Calculated properties

AgCuIn2Te2S2 (space group C2) by hybrid DFT (HSE06) => calculated direct gap Eg^dir 0.92 eV, calculated Eg^SOC 0.79 eV
CrVO4-III by r2SCAN+U+rVV10 => calculated direct gap Eg^dir 2.64 eV